tetragonal ordered Hg$_{0.5}$Zn$_{0.5}$Po (I$\bar{4}$2d) was studied in r2SCAN with spin-orbit coupling, where its E$_{inv}$ (r2SCAN, negative for inverted bands) equals -1.53 eV.
monoclinic Y$_{2}$Re$_{2}$C$_{3}$ (C2/m) was studied in r2SCAN, from the Fermi surface, where its mean free-carrier plasma frequency ω$_{pl}$ equals 3.35 eV.
monoclinic Li$_{5}$CdO$_{3}$ (P2/m) was studied in HSE06, where its magnetic moment equals 0.00 μB/atom.
Within r²SCAN, KNaHg2Bi2 (P-4m2) is found to have an E$_{form}$ of -0.27 eV per atom.